Simulation summary

* Sn4AsI2Br3 (C2/m, No. 12): DFT (PBEsol) bulk modulus 20 GPa
* Sr2CdPAs (P21/m): MACE-MPA-0 (machine-learned potential) bulk modulus 42 GPa
* K2ScBO4 (I-4, No. 82): SevenNet-0 (machine-learned potential) bulk modulus 71 GPa
* Ta2MoAu (Fm-3m, No. 225): HSE06 hybrid DFT bulk modulus 229 GPa
* Ga4BSb5 (Imm2, No. 44): PET-OMAD-S (machine-learned potential) bulk modulus 55 GPa
* RbPbSbCl6 (P312): PET-OMat-S (machine-learned potential) bulk modulus 11 GPa
* ZrTi2CdIn2 (I4/mmm, No. 139): PET-OMat-S (machine-learned potential) bulk modulus 89 GPa
* Nb3Mo3CuAl (Pmm2, No. 25): PET-OMat-S (machine-learned potential) bulk modulus 173 GPa
* BaAl2PtAu (I4mm): MACE-MPA-0 (machine-learned potential) bulk modulus 48 GPa
* SrLuCuS3 (Cmcm, No. 63): r2SCAN meta-GGA bulk modulus 63 GPa
* YAg4In (F-43m, No. 216): SevenNet-l3i5 (machine-learned potential) bulk modulus 76 GPa
* In4Al2As3Sb3 (P3m1, No. 156): DFT (PBEsol) bulk modulus 52 GPa